Simulation summary

formula & symmetry & system & functional & lattice parameter a [Å] & unit-cell edge length c [Å] & crystallographic density D$_{x}$ [g cm⁻³] & mean nearest-neighbour distance [Å] & d$_{min}$(Fe–first shell) [Å] & maximum first-shell Fe–neighbour separation r$_{max}$ [Å] \\
\hline
FeScLa$_{2}$O$_{6}$ & P4/mmm, #123 & at a pressure of 3 GPa & GGA-PBE & 3.960 & 7.819 & 6.426 & 2.098 & 1.869 & 1.980 \\